DFT results

Formula; System; Theory; Wiberg bond order from Ag to the ligand's ring N
Ag(CH2N5)2⁻ (aq); "linear, singlet, ligand bound by 2 ring N; ligand, in any protonation state: 5-aminotetrazolate"; ωB97M-V/SMD//B3LYP-D4 with no outer waters; 0.30